First-principles data

r2SCAN predicts that AgZn on In2AsP(001) has an interfacial energy per unit area (γ_int) of 0.58 J/m².
r2SCAN predicts that palladium hydride/O-terminated diamond(111) has an interfacial energy per unit area (γ_int) of -3.77 J/m².
r2SCAN predicts that YIr/c-BN(001) has an interfacial energy per unit area (γ_int) of 2.67 J/m².
r2SCAN predicts that Ag3Sb/diamond(001) has an interfacial energy per unit area (γ_int) of 4.67 J/m².
r2SCAN predicts that titanium disilicide/silicon(001), with Pt segregated at the interface has an interfacial energy per unit area (γ_int) of 1.04 J/m².
r2SCAN predicts that RhPb2/F-terminated diamond(001) has an interfacial energy per unit area (γ_int) of -3.89 J/m².
r2SCAN gives YIn/InGaP2(001) an interfacial energy per unit area (γ_int) of -0.86 J/m².
r2SCAN gives chromium monoboride/β-Ga2O3(001) an interfacial energy per unit area (γ_int) of 2.65 J/m².
r2SCAN predicts that hafnium diboride/cadmium sulfide (0001) has an interfacial energy per unit area (γ_int) of 0.02 J/m².
r2SCAN predicts that MgEr/SiGe(110) has an interfacial energy per unit area (γ_int) of -1.07 J/m².
r2SCAN gives Pd3P/c-BN(110) an interfacial energy per unit area (γ_int) of 3.64 J/m².
r2SCAN gives YCu2/AlGaN2(000-1) an interfacial energy per unit area (γ_int) of 0.32 J/m².
r2SCAN gives hafnium diboride/cadmium telluride (001) an interfacial energy per unit area (γ_int) of 1.96 J/m².
r2SCAN predicts that PdSn on F-terminated diamond(110) has an interfacial energy per unit area (γ_int) of -3.77 J/m².
r2SCAN gives Nb6C5/4H-SiC(000-1) an interfacial energy per unit area (γ_int) of 1.51 J/m².
r2SCAN gives CoGa/β-Ga2O3(010) an interfacial energy per unit area (γ_int) of 1.35 J/m².
r2SCAN gives Pt2Te3/AlGaN2(0001) an interfacial energy per unit area (γ_int) of 1.99 J/m².
r2SCAN predicts that scandium trialuminide/silicon(111) has an interfacial energy per unit area (γ_int) of 0.94 J/m².
r2SCAN predicts that MoNi4/AlGaSb2(110) has an interfacial energy per unit area (γ_int) of 0.67 J/m².
r2SCAN predicts that AgZn on Ge(001) has an interfacial energy per unit area (γ_int) of 0.84 J/m².
r2SCAN gives silver/cadmium selenide (0001) an interfacial energy per unit area (γ_int) of 0.56 J/m².
r2SCAN predicts that ScPd/F-terminated diamond(001) has an interfacial energy per unit area (γ_int) of -2.31 J/m².
r2SCAN predicts that RhSn/silicon(001) has an interfacial energy per unit area (γ_int) of 0.40 J/m².
r2SCAN gives zirconium monoarsenide/4H-SiC(0001) an interfacial energy per unit area (γ_int) of 2.07 J/m².